crystal  space group  system  method  remark  electronic density of states near the Fermi level (within about 0.2 eV) [states/eV per atom]
Sc2RhZn  Fm-3m  (110) surface, 6.9 Å film  PBEsol  -  0.825
CaYAgAl  F-43m  (110) surface, 10.2 Å thick  PBEsol  doubtful  0.685
ScZr8  -  (10-10) thin film, approximately 7 Å in thickness, {11-20}-oriented in the parent hexagonal frame, hafnium in place of the outermost zirconium  PBEsol  -  1.802
Mg4PdBi  C2/c  (001) surface, 5.3 Å thick  PBEsol  -  0.363